Calculations on BiIrSe (P213) with AMSET without the carriers' screening of phonons (r2SCAN's bands fitted to HSE06's, with spin-orbit coupling) yield an electron mobility at n = 10¹⁹ cm⁻³ and 600 K (AMSET) of 67 cm² V⁻¹ s⁻¹.